Within r2SCAN ΔSCF on r2SCAN+rVV10 geometries, a surface Hf atom (bonded to 6 O, and to O of the adsorbate; 3.0 Å below the adsorbate-free surface's top heavy atom) beside intact adsorbed H2O2 on amorphous HfO2 surface at a coverage of 6.7 OH per nm² (0.84 nm⁻² coverage) (remark: its lab check passed, but had no case like this; one small patch, and a learned potential made the glass; its calibration, in a metal, may not carry over; less sure for a transition metal in a compound) is found to have a Hf 4f7/2 core-level binding energy (CLBE, from the surface's pre-adsorption vacuum level, aligned to one measured peak) of 20.89 eV.

A Hf atom (in C6H16HfN2; bonded to 2 N, and to 2 O of the surface) of the adsorbed product of the step O-H* + O-Hf(NEtMe)3* → (O)2Hf(NEtMe)2* + HNEtMe (earlier: Hf(NEtMe)4 binds at O-H and loses NEtMe as HNEtMe) on amorphous SiO2 surface at a coverage of 4.1 OH per nm² (0.69 nm⁻² coverage) was studied in r2SCAN ΔSCF on r2SCAN+rVV10 geometries (remark: its lab check passed, but had no case like this; one small patch, and a learned potential made the glass; the surface is metastable, as it has a lower form; its calibration, in a metal, may not carry over; the product may have lower forms; less sure for a transition metal in a compound), where its Hf 4f7/2 core-level binding energy (CLBE, from the surface's pre-adsorption vacuum level, aligned to one measured peak) equals 21.52 eV.